amorphous La2Si2O7, reaction Si-O + NH3 → Si-NH2 + H-O of one molecule with one Si-O bond, at one 1.64 Å bond picked for a low product, with the attacked Si bonded to 4 O, and the leaving O to 1 Si and 2 La at angles of 86° and 165° to the bond | PBE0-D3(BJ) on r²SCAN+rVV10 geometries (remark: the same calculation in r2SCAN+rVV10 missed its lab check on reaction energies; a learned potential made the glass; other bonds change too; the search is unsure in glasses with a metal) | ΔEr with respect to the isolated gas molecule and the empty glass host (exothermic if < 0): -0.32 eV
H-decorated V_O near the interface between the (001) face of monoclinic HfO₂ and amorphous SiO₂, 0.6 Å into the amorphous SiO2 from interface 1 | HSE (remark: one site in one model; this method missed its lab check) | Fermi contact coupling of 177Hf at the atom carrying the most spin, charge state 0: -27.4 MHz
Ge(110):Cl, reaction SiH4(g) + Cl* → SiH3* + HCl(g) (exchange with a surface group; the two bonds swap partners) at a surface Ge atom, 1.36 nm² cell | RPBE//r²SCAN+rVV10 (remark: not checked against measurements; includes the strain of a crowded layer) | reactant adsorption energy (negative if bound): 0.04 eV | ΔE_rxn from the separated reactants to the separated products: 0.18 eV
theta-Al₂O₃, vacancy on the O sublattice, on the O site with 3 Al neighbours at a mean 1.79 Å, net spin 1 μB at charge +1 and 0 μB at charge 0, in a metastable form at charge +1 | HSE (remark: one charge is never the lowest (negative U)) | offset ΔQ of the potential energy curve minima for charge states +1 and 0: 2.09 amu^½ Å | max. atomic displacement, +1/0: 0.22 angstrom
Mg/Zr co-substituted wurtzite GaN with cation-site fractions of 8.33% Mg and 8.33% Zr, (0001) film at +2% biaxial strain, one quasi-random Ga40Mg4Zr4N48 cell, lowest unconstrained path found for polarization reversal in 48 formula units | HSE06 on r²SCAN+rVV10 geometries | calculated bandgap (at the transition state): 2.7 eV
amorphous In-Ga oxide (In:Ga = 2:1), O atom (bonded to 1 In and 3 Ga; 3.78 Å from the defect) at interstitial H (charge -1; as H on metal; nearest metals In at 1.8 Å, In at 1.8 Å, Ga at 3.0 Å, Ga at 3.1 Å and In at 3.3 Å) | r²SCAN (remark: such values missed their lab check; a learned potential made the glass; usually not the lowest form at this charge; the sign means little, as η is near 1) | ¹⁷O quadrupole coupling constant (C_Q): 1.99 MHz | ηQ: 0.97
the reaction PH3* → PH2* + H* on Co/Si-terminated CoSi2(110) | RPBE//rev-vdW-DF2 (remark: not checked against measurements) | reaction energy with each species adsorbed separately: 0.04 eV
lone W adatom on the Pd-alloyed Ta(110) surface, with Pd in 25% of top-layer sites | r²SCAN+rVV10 (remark: the added element's arrangement is assumed) | energy change on swapping places with a surface atom: -1.875 eV